First-principles data

Q: What does PBEsol+SOC give for Cu2MnF6 in C2/m?
A: The electronic density of states near the Fermi level (within about 0.2 eV) is 0.422 states/eV per atom, the largest atomic spin magnetic moment is 3.634 μ_B and the largest orbital moment magnitude on any atom is 0.072 μ_B.